DFT results

## Fr2BeSe2 [C2/m, #12]
r²SCAN+rVV10 results
⟨q_Bader⟩(Fr): 0.79 e
⟨q_Bader⟩(Be): 1.62 e
⟨q_Bader⟩(Se): -1.60 e